Computed values

tetragonal K5Co2S4Br [I4mm] / PET-OMat-S (machine-learned potential) / minimum optical phonon frequency ω_min at the Γ point (imaginary modes negative) 69.06 cm⁻¹